{"compound": "(110)-oriented cubic Be₂PtRh surface", "space_group": "Fm-3m, #225", "method": "DFT (r2SCAN)", "adsorption energy of OH by r2SCAN [eV]": -1.17, "adsorption energy of OOH by r2SCAN [eV]": 2.77, "adsorption energy of OH less that of OOH by r2SCAN [eV]": -3.941}
{"compound": "coldwellite (Ag₂Pd₃S)", "system": "(211) face", "method": "DFT (r2SCAN)", "adsorption energy of OH by r2SCAN [eV]": -0.13, "adsorption energy of OOH by r2SCAN [eV]": 3.20, "adsorption energy of OH less that of OOH by r2SCAN [eV]": -3.328}
{"compound": "(101)-oriented orthorhombic As₂MnMo surface", "space_group": "Pmn2₁, #31", "system": "slab: large", "method": "DFT (r2SCAN)", "adsorption energy of OH by r2SCAN [eV]": -0.871}
{"compound": "(01-1)-oriented triclinic CrNa₄O₄ surface", "space_group": "P-1, #2", "system": "slab: large", "method": "DFT (r2SCAN)", "adsorption energy of OH by r2SCAN [eV]": -1.18, "adsorption energy of OOH by r2SCAN [eV]": 2.02, "adsorption energy of OH less that of OOH by r2SCAN [eV]": -3.201}
{"compound": "orthorhombic N₄Ta₂Y", "space_group": "Pnma, #62", "system": "slab: large", "method": "DFT (r2SCAN)", "remark": "−2.27 eV on another face", "adsorption energy of OH by r2SCAN [eV]": -2.976}
{"compound": "(100)-oriented tetragonal Au₄LiPd₄ surface", "space_group": "I4/mmm, #139", "system": "slab: large", "method": "DFT (r2SCAN)", "adsorption energy of OH by r2SCAN [eV]": -0.11, "adsorption energy of OOH by r2SCAN [eV]": 3.27, "adsorption energy of OH less that of OOH by r2SCAN [eV]": -3.382}
{"compound": "Mg2PdAg", "space_group": "P4/mmm", "system": "(110) surface", "method": "DFT (r2SCAN)", "adsorption energy of OH by r2SCAN [eV]": -1.34, "adsorption energy of OOH by r2SCAN [eV]": 2.45, "adsorption energy of OH less that of OOH by r2SCAN [eV]": -3.79}
{"compound": "monoclinic N₅Ti₆", "space_group": "C2/m, #12", "method": "DFT (r2SCAN)", "adsorption energy of OH by r2SCAN [eV]": -1.31, "adsorption energy of Cl by r2SCAN [eV]": -2.33, "adsorption energy of Cl less that of OH by r2SCAN [eV]": -1.015}
{"compound": "Cu3PdO6", "space_group": "P2/m", "system": "(001) surface", "method": "DFT (r2SCAN)", "adsorption energy of OH by r2SCAN [eV]": 0.99, "adsorption energy of OOH by r2SCAN [eV]": 4.27, "adsorption energy of OH less that of OOH by r2SCAN [eV]": -3.276}
{"compound": "(01-11)-oriented trigonal Cd₂Cu₂In surface", "space_group": "P-3m1, #164", "method": "DFT (r2SCAN)", "adsorption energy of OH by r2SCAN [eV]": -0.05, "adsorption energy of Cl by r2SCAN [eV]": -1.11, "adsorption energy of Cl less that of OH by r2SCAN [eV]": -1.06}
{"compound": "AlCTa₂ MAX phase", "space_group": "P6₃/mmc, #194", "method": "DFT (r2SCAN)", "remark": "−1.51 eV on another face", "adsorption energy of OH by r2SCAN [eV]": -2.073}
{"compound": "TiNbBe4", "space_group": "F-43m", "system": "(111) surface, slab: large", "method": "DFT (r2SCAN)", "adsorption energy of OH by r2SCAN [eV]": -1.81}
{"compound": "RuIr2Si2", "space_group": "P-3m1", "system": "(01-11) surface", "method": "DFT (r2SCAN)", "adsorption energy of OH by r2SCAN [eV]": -1.20}
{"compound": "(114)-oriented tetragonal Ag₂Pd₅Sn surface", "space_group": "I4/mmm, #139", "method": "DFT (r2SCAN)", "adsorption energy of OH by r2SCAN [eV]": 0.39, "adsorption energy of OOH by r2SCAN [eV]": 3.80, "adsorption energy of OH less that of OOH by r2SCAN [eV]": -3.41}
{"compound": "(0001)-oriented rhombohedral Sn₄Ti₆Zr surface", "space_group": "R-3m, #166", "system": "slab: large", "method": "DFT (r2SCAN)", "adsorption energy of OH by r2SCAN [eV]": -2.314}
{"compound": "(0001)-oriented rhombohedral AgAuPd₂ surface", "space_group": "R3m, #160", "method": "DFT (r2SCAN)", "adsorption energy of OH by r2SCAN [eV]": 0.50, "adsorption energy of OOH by r2SCAN [eV]": 3.91, "adsorption energy of OH less that of OOH by r2SCAN [eV]": -3.413}
{"compound": "(010)-oriented orthorhombic CoPd₂Te₂ surface", "space_group": "Ibam, #72", "method": "DFT (r2SCAN)", "adsorption energy of OH by r2SCAN [eV]": 1.15, "adsorption energy of OOH by r2SCAN [eV]": 4.45, "adsorption energy of OH less that of OOH by r2SCAN [eV]": -3.299}
{"compound": "(001)-oriented monoclinic AsTe₃Zr₃ surface", "space_group": "P2₁/m, #11", "method": "DFT (r2SCAN)", "adsorption energy of OH by r2SCAN [eV]": -1.24}
{"compound": "(010)-oriented orthorhombic Au₂Mg₃Sc surface", "space_group": "Pmc2₁, #26", "method": "DFT (r2SCAN)", "adsorption energy of OH by r2SCAN [eV]": -1.96, "adsorption energy of Cl by r2SCAN [eV]": -2.34, "adsorption energy of Cl less that of OH by r2SCAN [eV]": -0.381}
{"compound": "(001)-oriented monoclinic AgAu₅ surface", "space_group": "C2/m, #12", "system": "slab: large", "method": "DFT (r2SCAN)", "adsorption energy of OH by r2SCAN [eV]": 0.74}
{"compound": "Ta3GaSi", "space_group": "Cmmm", "method": "DFT (r2SCAN)", "remark": "−2.25 eV on another face", "adsorption energy of OH by r2SCAN [eV]": -2.045}
{"compound": "FeNi4Zn3", "space_group": "P4/mmm", "system": "(001) surface", "method": "DFT (r2SCAN)", "adsorption energy of OH by r2SCAN [eV]": -0.57, "adsorption energy of OOH by r2SCAN [eV]": 2.85, "adsorption energy of OH less that of OOH by r2SCAN [eV]": -3.423}
{"compound": "(110)-oriented tetragonal AlCuFe surface", "space_group": "P4/nmm, #129", "method": "DFT (r2SCAN)", "adsorption energy of OH by r2SCAN [eV]": -0.93, "adsorption energy of OOH by r2SCAN [eV]": 2.96, "adsorption energy of OH less that of OOH by r2SCAN [eV]": -3.891}
{"compound": "(001)-oriented tetragonal Al₄CoEr₂Ge₂ surface", "space_group": "I4/mmm, #139", "method": "DFT (r2SCAN)", "adsorption energy of OH by r2SCAN [eV]": -1.89, "adsorption energy of Cl by r2SCAN [eV]": -2.61, "adsorption energy of Cl less that of OH by r2SCAN [eV]": -0.716}